Simulation summary

Calculations on AlGaTeSSe in Pc, No. 7 ([100], [010] shear strain component = +1.12%) with GLLB-SC (remark: doubtful: the result may have an error that comes from the set-up or the analysis) yield an electron effective mass of 1.43 m_e.
Calculations on Cd$_{6}$S$_{2}$SeTe$_{3}$ in Cm, No. 8 (under biaxial strain of -2% in the (001) plane) with r²SCAN yield an electron effective mass of 0.10 m_e.
With MVS, we obtain for magnesium orthostannate in C2/m, No. 12 an electron effective mass of 0.33 m_e.
Calculations on CH$_{4}$N$_{2}$Se in Pmc2$_{1}$, No. 26 with r2SCAN+D3(BJ)-ATM+SOC yield an electron effective mass of 2.07 m_e.
Calculations on In$_{4}$Ta$_{2}$O$_{11}$ in P$\bar{1}$, No. 2 with r²SCAN yield an electron effective mass of 0.36 m_e.
Calculations on C$_{6}$H$_{9}$N$_{5}$Pd in P$\bar{1}$, No. 2 with r2SCAN+D3(BJ) (remark: doubtful) yield an electron effective mass of 5.24 m_e.
Calculations on Al$_{5}$InP$_{2}$As$_{4}$ in P3m1, No. 156 with revTPSS yield an electron effective mass of 0.32 m_e.
With r²SCAN, we obtain for Ga$_{2}$TeS in R3m, No. 160 an electron effective mass of 0.22 m_e.
Calculations on Al$_{4}$B$_{3}$P$_{3}$As$_{4}$ in R3m, No. 160 (under uniaxial strain of -0.75% in the [0001] direction) with r²SCAN yield an electron effective mass of 0.21 m_e.
With r²SCAN, we obtain for hafnium orthosilicate in Cmmm, No. 65 (under biaxial strain of +1.2% in the (010) plane) an electron effective mass of 0.53 m_e.
With r²SCAN, we obtain for Cd$_{2}$SeTe in P$\bar{4}$m2, No. 115 (under uniaxial strain of +3% in the [100] direction) an electron effective mass of 0.09 m_e.
Calculations on Cu2ScAlO4 in R-3m with r²SCAN yield an electron effective mass of 0.66 m_e.
Calculations on SO2Cl2 in Fdd2 (at 2 GPa) with r2SCAN+rVV10 yield an electron effective mass of 1.58 m_e.
Calculations on NaMnBi in P4/nmm, No. 129 with HSE yield an electron effective mass of 0.12 m_e.
Experiment gives unstrained Si (phase not stated) an electron mass of 0.19 m_e (light electrons (smaller of two masses)). Calculations on hexagonal diamond silicon ([0001], [1$\bar{1}$00] shear strain component = +1.5%) with mBJ (remark: doubtful) yield an electron effective mass of 0.30 m_e.
With HSE, we obtain for Cu$_{2}$SiSe$_{3}$ in Cc, No. 9 an electron effective mass of 0.16 m_e.
Calculations on EuLiTeF in P4/nmm, No. 129 with r²SCAN (remark: doubtful) yield an electron effective mass of 0.98 m_e.
With HSE, we obtain for post-aragonite barium carbonate (remark: doubtful) an electron effective mass of 1.54 m_e.
Calculations on Ca$_{2}$HgO$_{2}$I$_{2}$ in C2/m, No. 12 with r²SCAN yield an electron effective mass of 0.43 m_e.
Experimentally, CuGaS2 (I-42d) has an electron mass of 0.13 m_e (phase-shift-difference). Calculations on chalcopyrite copper gallium disulfide with GGA-PBEsol yield an electron effective mass of 0.13 m_e.
Calculations on Ga$_{7}$P$_{3}$As$_{4}$ in R3m, No. 160 with GGA-PBEsol yield an electron effective mass of 0.07 m_e.
With r²SCAN, we obtain for Cd3Mg3SSe5 in Cm an electron effective mass of 0.18 m_e.
Calculations on Sc$_{2}$SnTeSe$_{4}$ in P1, No. 1 with r²SCAN (remark: doubtful) yield an electron effective mass of 0.77 m_e.
With GGA-PBEsol, we obtain for ScInGaAlAs$_{4}$ in Pm, No. 6 (at 0.5 GPa) an electron effective mass of 0.09 m_e.